DFT (PBEsol) run on CaMgO₄ (P2₁/c) finished: mean separation ⟨d⟩ between calcium and its 6 closest neighbors = 2.326 angstrom
r2SCAN meta-GGA run on CaCdBi₄O₁₂ (Pm) finished: mean separation ⟨d⟩ between calcium and its 6 closest neighbors = 2.373 angstrom, mean separation ⟨d⟩ between cadmium and its 6 closest neighbors = 2.356 angstrom
DFT (PBEsol) run on CaMg3H8 (Immm) finished: mean separation ⟨d⟩ between calcium and its 6 closest neighbors = 2.163 angstrom
DFT (PBEsol) run on CaCd2C3N6 (C2/m) finished: mean separation ⟨d⟩ between calcium and its 6 closest neighbors = 2.429 angstrom, mean separation ⟨d⟩ between cadmium and its 6 closest neighbors = 2.368 angstrom